Computed values

When ZnSc₉N₁₀ (P3̄m1, No. 164) is calculated with r2SCAN, the average screening-induced shift of the scandium 2p3/2 level is 1.52 eV. We ran r2SCAN on ZnSc₄N₃ (P6₃/mmc, No. 194) and found that its average screening-induced shift of the scandium 2p3/2 level is 0.71 eV.